First-principles data

ordered K0.5Na0.5GaO2 (P-1)
functional: r2SCAN+rVV10
remark: doubtful: it includes the strain energy of another functional's geometry
formation energy: -2.03 eV per atom

CuF2, nanosheet
functional: PBEsol+U
magnetic moment: 0.33 μB per atom

ScBP2 (Amm2)
functional: SevenNet-0 (machine-learned potential)
formation energy: -0.45 eV per atom

BiSbSTe2 (R3m), +1% (0001) biaxial strain
functional: LDA
remark: doubtful: the gap is so narrow that the bands may be inverted
electron effective mass: 0.10 electron masses